DFT results

| formula | system | theory | remark | Rh-P separation at the saddle point for the dissociating bond [Å] | magnitude of the TS imaginary frequency with the slab atoms held fixed [cm^-1] | q_Bader(ads) at the TS [e] | ZPE correction to the forward barrier [eV] |
|---|---|---|---|---|---|---|---|
| reaction Rh(PF3)* → Rh* + PF3* on Al/Rh-terminated RhAl(110) precovered with 7.9 P per nm² | lateral cell area: 1.01 nm² | rev-vdW-DF2 | the layer has a lower arrangement that the search missed; the surface itself rearranges; counts from the reactant's rearranged layer; the top may be too high, as its layer is in a higher form than the reactant's; the search may have missed a lower arrangement of the layer; the barrier may be too low, as DFT didn't follow the whole path | 3.32 | 41 | -0.39 | -0.03 |